crystal & space group & system & functional & remark & result \\
\hline
CuAu-type NiPt & - & - & MEAM (force field) & doubtful: the cell and its end members may not have kept one structure & ΔE$_{mix}$ vs. Fm$\bar{3}$m Pt and Fm$\bar{3}$m Ni -156.2 meV per atom \\
Ga$_{2}$Al$_{2}$P$_{3}$As & Pmm2 & - & HSE06@PBE & - & theoretical largest gap near E$_{F}$ 2.050 eV; theoretical energy of the lowest unoccupied state relative to the highest occupied state 2.050 eV \\
Ge$_{2}$CSi$_{7}$ & Cm & - & GFN1-xTB (tight binding) & - & highest Γ-point phonon frequency of the simulation cell 603.8 cm⁻¹; energy relative to the composition-weighted average of Ge$_{3}$Si$_{7}$ and C$_{3}$Si$_{7}$ in their Imm2 forms 28.99 meV per atom \\
CsInTe$_{3}$ & P2$_{1}$/c & - & PBEsol & doubtful & b lattice parameter 13.09 Å \\
LiAsSe2 & C2/m & (110) surface, 16.2 Å film & HSE06@PBE & - & EA 4.76 eV \\
Ge$_{2}$InSbTe$_{5}$ & P3m1 & neutral antimony antisite on the tellurium site (site 5 of 5), 36-atom host supercell & rVV10 & - & N(E) within ~0.4 eV of E$_{F}$ 0.330 states/eV per atom \\
antimony(III) sulfide & C2/m & 2D slab, number of layers: 2 & PET-OMAD-S+D3(BJ) (machine-learned potential) & - & cleavage energy 0.55 J m-2 \\
FeAlF$_{5}$(1 0 0) surface & Immm & 5.4-Å-thick slab & PBE & - & maximum site-projected spin moment 3.321 μ_B \\